Simulation summary

Zr₄PdPtSi₄ [C2/m] / GGA-PBEsol / N(E) within ~0.4 eV of EF 0.571 states/eV per atom / polycrystalline shear modulus in the Voigt-Reuss-Hill approximation 101.9 GPa / Young's modulus (Voigt–Reuss–Hill average) 255.1 GPa / maximum phonon frequency at Γ (simulation cell) 452.8 cm^-1 / mixing enthalpy with respect to Immm Zr₂PtSi₂ and Immm Zr₂PdSi₂ -1.277 meV per atom / Poisson's ratio (Voigt–Reuss–Hill average) 0.252
KPdO₆Br [P312] / GGA-PBEsol / average volume per atom 14.5 A^3/atom
rock-salt NaBr [Fm3̄m] / HSE06+BSE / BSE refractive index at 589 nm 1.926; vs experiment: refractive index = 1.6412 (B1, at 589 nm)
GeTe [P3m1] / r2SCAN+rVV10 / N(E) within ~0.4 eV of EF 0.113 states/eV per atom
Hf2TiMnAl3 [P6mm], +2% uniaxial strain along [11-20], other dimensions held / r²SCAN (remark: doubtful) / lowest Γ-point phonon frequency excluding acoustic modes (imaginary reported as negative) 104.6 cm^-1
GeTe₂ [Fdd2], +1.5% (001) biaxial strain / r²SCAN / average volume per atom 38.9 A^3/atom
InCu₅Sn₂ [Amm2] / GGA-PBEsol / mass per unit volume 8.785 g/cm³ / average distance from each atom to its closest neighbor 2.613 angstrom / a 4.250 angstrom / b lattice parameter 6.179 angstrom / unit-cell parameter c 9.644 angstrom / average nearest-neighbor distance at the 12-coordinate In site 2.842 angstrom
BaPbF4 [P4/mmm] / GGA-PBEsol / calculated band-gap energy 3.95 eV
SrAg₂GeS₄ [I222] / GGA-PBEsol (remark: doubtful: the gap is so narrow that the bands may be inverted) / hole effective mass (harmonic mean over directions) 0.374 m0
Sr₅BaO₆ [C2/m] / LDA (remark: doubtful) / electron effective mass m* 0.50 m0
half-Heusler HfRuSb / PET-MAD-S 1.6 (machine-learned potential) / average volume per atom 20.8 A^3/atom
In₅N₂P₂As [R3m] / GGA-PBEsol / N(E) within ~0.2 eV of EF 0.086 states/eV per atom
ScAuAg2 [I4/mmm] / PET-OMat-S (machine-learned potential) / average volume per atom 18.4 A^3/atom
Zr₂AgCd [P4/mmm] / GGA-PBEsol / N(E) within ~0.2 eV of EF 0.940 states/eV per atom / average electron speed at the Fermi level 4.207 10⁵ m/s / polycrystalline shear modulus in the Voigt-Reuss-Hill approximation 36.39 GPa / Young's modulus (Voigt–Reuss–Hill average) 98.02 GPa / c11 122.5 GPa / c12 94.19 GPa
InTe [R3m], -1.5% biaxial strain in the (0001) plane / PET-MAD-S 1.6+D3(BJ) (machine-learned potential) / lowest Γ-point phonon frequency excluding acoustic modes (imaginary reported as negative) 33.48 cm^-1
RbKAuBi [P21/m] / HSE (remark: doubtful) / hole effective mass (harmonic mean over directions) 1.390 m0
Mg₃In₂ [P3̄m1] / LDA (remark: doubtful) / N(E) within ~0.2 eV of EF 0.385 states/eV per atom
Sr2LaBiO6 [R-3] / SevenNet-l3i5 (machine-learned potential) / lowest Γ-point phonon frequency excluding acoustic modes (imaginary reported as negative) 88.70 cm^-1
ScRhGa₅ [P4/mmm] / LDA / average volume per atom 16.0 A^3/atom
Pb2Si [P3m1] / LDA (VWN) / N(E) within ~0.2 eV of EF 0.218 states/eV per atom
HfZr₂TiO₈ [I4̄2m], -1% (001) biaxial strain / GGA-PBEsol (remark: without LO-TO splitting) / highest optical phonon frequency at Γ 747 cm^-1
LaScIn₂O₆ [R3̄] / GW (G₀W₀@r2SCAN) / calculated smallest valence-to-conduction band gap at the same k-point 4.587 eV
TiPtAg [P4/nmm] / GGA-PBEsol / lowest Γ-point phonon frequency excluding acoustic modes (imaginary reported as negative) 77.61 cm^-1
ordered Si₀.₅Ge₀.₁₂₅Sn₀.₃₇₅ [Pmm2] / MACE-MPA-0 (machine-learned potential) / polycrystalline shear modulus in the Voigt-Reuss-Hill approximation 22.94 GPa / Young's modulus (Voigt–Reuss–Hill average) 61.25 GPa / Poisson's ratio (Voigt–Reuss–Hill average) 0.335 / empirically estimated Vickers hardness 3.464 GPa / polycrystalline P-wave velocity 4.616 km s⁻¹ / transverse sound velocity vt of the polycrystalline aggregate 2.298 km s⁻¹